First-principles data

With the Boltzmann equation for a metal (on r²SCAN's electron-phonon coupling, with PBEsol's spin-orbit correction), we obtain for TaSiAs (P4/nmm) (spin-orbit: if heavy) a phonon-limited resistivity at 300 K in r2SCAN, with any correction for spin-orbit coupling of 61.46 μΩ cm, a phonon-limited resistivity at 300 K along the best direction of 58.95 μΩ cm, a ratio of the highest to the lowest resistivity by direction of 1.14, a mean free path of electrons at 300 K in r2SCAN, with any correction for spin-orbit coupling of 7.3 nm, a Drude lifetime of the electrons at 300 K in r2SCAN, with any correction for spin-orbit coupling of 16.1 fs and a resistivity at 300 K of a square wire 8 nm wide in r2SCAN, with any correction for spin-orbit coupling of 109.8 μΩ cm. With phonons alone in r²SCAN, at 300 K, we obtain for Zr3B4N (P-6m2) (spin-orbit: if heavy) a phonon-limited resistivity at 300 K in r2SCAN, with any correction for spin-orbit coupling of 23.67 μΩ cm and a mean free path of electrons at 300 K in r2SCAN, with any correction for spin-orbit coupling of 12.0 nm. With the Boltzmann equation for a metal (on r²SCAN's electron-phonon coupling, with PBEsol's spin-orbit correction), we obtain for HfZnAl2 (P4/mmm) (spin-orbit: if heavy) a phonon-limited resistivity at 300 K in r2SCAN, with any correction for spin-orbit coupling of 6.54 μΩ cm, a phonon-limited resistivity at 300 K along the best direction in r2SCAN, with any correction for spin-orbit coupling of 5.80 μΩ cm, a ratio of the highest to the lowest resistivity by direction in r2SCAN, with any correction for spin-orbit coupling of 1.21, a mean free path of electrons at 300 K in r2SCAN, with any correction for spin-orbit coupling of 22.8 nm, a Drude lifetime of the electrons at 300 K in r2SCAN, with any correction for spin-orbit coupling of 21.9 fs and a resistivity at 300 K of a square wire 8 nm wide in r2SCAN, with any correction for spin-orbit coupling of 24.0 μΩ cm. With the Boltzmann equation for a metal (on r²SCAN's electron-phonon coupling, with PBEsol's spin-orbit correction), we obtain for ScHfAu4 (C2/m) (spin-orbit: if heavy) a phonon-limited resistivity at 300 K in r2SCAN, with any correction for spin-orbit coupling of 23.46 μΩ cm, a phonon-limited resistivity at 300 K along the best direction in r2SCAN, with any correction for spin-orbit coupling of 12.57 μΩ cm, a ratio of the highest to the lowest resistivity by direction in r2SCAN, with any correction for spin-orbit coupling of 11.53, a mean free path of electrons at 300 K in r2SCAN, with any correction for spin-orbit coupling of 13.8 nm, a Drude lifetime of the electrons at 300 K in r2SCAN, with any correction for spin-orbit coupling of 22.2 fs and a resistivity at 300 K of a square wire 8 nm wide in r2SCAN, with any correction for spin-orbit coupling of 24.2 μΩ cm.